Simulation summary

ZnSnBr₆ (zinc tin bromide), free-standing 2D crystal, under an in-plane biaxial strain of +2% by RPBE+D3 (remark: doubtful: the differences between the cells may be largely numerical noise or rounding) -> electron band mass 1.23 m_e
calcium zirconate (CaZrO₃) (Pnma), with the lattice vectors of CrZrO₃ by r2SCAN meta-GGA -> electron band mass 1.68 m_e